Computed values

[r2SCAN-D4//ωB97X-D3(BJ)] reaction Al(NH3)(g) + e⁻ → Al⁺(g) + NH3(g) + 2e⁻ (remark: not checked against measurements; a structure keeps a stray imaginary mode): Eth (thermochemical, 0 K) = 6.72 eV
[r2SCAN-D4//ωB97X-D3(BJ)] the gas-phase dissociative ionization e⁻ + SF5Cl → SF5 + Cl⁺ + 2 e⁻ (remark: not checked against measurements): Eth (thermochemical, 0 K) = 15.36 eV
[CCSD(T)//ωB97X-D3(BJ)] ionizing electron–As(OH)2 collision producing As(OH) + OH⁺ + 2e in the gas phase (remark: not checked against measurements): Eth (thermochemical, 0 K) = 16.44 eV
[r2SCAN-D4//ωB97X-D3(BJ)] the gas-phase dissociative electron attachment e⁻ + Pt(C2H4)(CO)2 → Pt(CO)2⁻ + C2H4 (remark: not checked against measurements): Eth (thermochemical, 0 K) = 0.07 eV
[PBE0-D3(BJ)//ωB97X-D3(BJ)] electron-attachment-induced cleavage of vapor-phase SiH3(NiPr2) into neutral SiH2(NiPr2) and the atomic hydrogen anion (remark: not checked against measurements): Eth (thermochemical, 0 K) = 2.97 eV
[r2SCAN-D4//ωB97X-D3(BJ)] electron-attachment-induced cleavage of vapor-phase WCl5(OH2) into neutral WCl4(OH2) and the atomic chlorine anion (remark: not checked against measurements): Eth (thermochemical, 0 K) = -0.68 eV
[B2GP-PLYP-D3(BJ)//ωB97X-D3(BJ)] gas-phase dissociative ionization e⁻ + Ni(EtCp)H → NiH + EtCp⁺ + 2 e⁻ (remark: not checked against measurements; spin-contaminated; a ground state's spin is unsure): Eth (thermochemical, 0 K) = 10.90 eV
[PBE0-D3(BJ)//ωB97X-D3(BJ)] gas-phase dissociative ionization e⁻ + TeEtCl → TeEt + Cl⁺ + 2 e⁻ (remark: not checked against measurements): Eth (thermochemical, 0 K) = 15.67 eV
[CCSD(T)//ωB97X-D3(BJ)] the gas-phase dissociative ionization e⁻ + Re(NMe2) → Re⁺ + NMe2 + 2 e⁻ (remark: not checked against measurements): Eth (thermochemical, 0 K) = 9.83 eV
[r2SCAN-D4//ωB97X-D3(BJ)] gas-phase dissociative electron attachment e⁻ + ZnEtBr → ZnBr⁻ + C2H5 (remark: not checked against measurements): Eth (thermochemical, 0 K) = 0.55 eV
[ωB97M-V//ωB97X-D3(BJ)] gas-phase dissociative electron attachment e⁻ + Bi(OMe) → Bi + OCH3⁻ (remark: not checked against measurements): Eth (thermochemical, 0 K) = 0.71 eV
[r2SCAN-D4//ωB97X-D3(BJ)] fragmentation of an isolated GeCl2(OH) molecule into GeCl2⁻ and OH upon electron attachment (remark: not checked against measurements): Eth (thermochemical, 0 K) = 0.78 eV
[r2SCAN-D4//ωB97X-D3(BJ)] the gas-phase dissociative ionization e⁻ + SnH2(NH3) → SnH(NH3) + H⁺ + 2 e⁻ (remark: not checked against measurements): Eth (thermochemical, 0 K) = 16.30 eV
[ωB97M-V//ωB97X-D3(BJ)] the gas-phase ion-pair formation e⁻ + SeH(NEtMe) → Se(NEtMe)⁺ + H⁻ + e⁻ (remark: not checked against measurements): Eth (thermochemical, 0 K) = 9.57 eV
[r2SCAN-D4//ωB97X-D3(BJ)] gas-phase dissociative ionization e⁻ + Te(NHMe)2 → Te(NHMe) + NHMe⁺ (rearranged) + 2 e⁻ (remark: not checked against measurements): Eth (thermochemical, 0 K) = 7.99 eV
[PBE0-D3(BJ)//ωB97X-D3(BJ)] electron-attachment-induced cleavage of vapor-phase CrO2H2 into neutral Cr(O)H2 and the atomic oxygen anion (remark: not checked against measurements; the double hybrid and the other functionals disagree): Eth (thermochemical, 0 K) = 3.10 eV
[B2GP-PLYP-D3(BJ)//ωB97X-D3(BJ)] reaction CH2I2(g) + e⁻ → CHI2⁻(g) + H(g) (remark: not checked against measurements): Eth (thermochemical, 0 K) = 2.18 eV
[ωB97M-V//ωB97X-D3(BJ)] the gas-phase dissociative electron attachment e⁻ + HCOF → FCO + H⁻ (remark: not checked against measurements): Eth (thermochemical, 0 K) = 3.54 eV
[PBE0-D3(BJ)//ωB97X-D3(BJ)] gas-phase ion-pair formation e⁻ + AcOMe → CH3C(O)OCH2⁺ + H⁻ + e⁻, parent molecule: methyl acetate (remark: not checked against measurements): Eth (thermochemical, 0 K) = 10.81 eV
[B2GP-PLYP-D3(BJ)//ωB97X-D3(BJ)] ionizing electron–Ti(SiH3)Cl3 collision producing TiCl3 + SiH3⁺ + 2e in the gas phase (remark: not checked against measurements): Eth (thermochemical, 0 K) = 9.87 eV
[CCSD(T)//ωB97X-D3(BJ)] the gas-phase dissociative electron attachment e⁻ + MoF5Cl → MoF4Cl + F⁻ (remark: not checked against measurements; some of this molecule's thresholds have a large triples correction): Eth (thermochemical, 0 K) = 0.05 eV
[CCSD(T)//ωB97X-D3(BJ)] gas-phase dissociative ionization e⁻ + MoO(OEt) → Mo(OEt)⁺ + O + 2 e⁻ (remark: not checked against measurements; some of this molecule's thresholds have a large triples correction): Eth (thermochemical, 0 K) = 13.89 eV
[ωB97M-V//ωB97X-D3(BJ)] gas-phase dissociative ionization e⁻ + WF5(SMe) → WF5⁺ + SMe + 2 e⁻ (remark: not checked against measurements): Eth (thermochemical, 0 K) = 11.31 eV
[CCSD(T)//ωB97X-D3(BJ)] reaction TeCl(NCO)(g) + e⁻ → Te(NCO)⁻(g) + Cl(g) (remark: not checked against measurements): Eth (thermochemical, 0 K) = 0.03 eV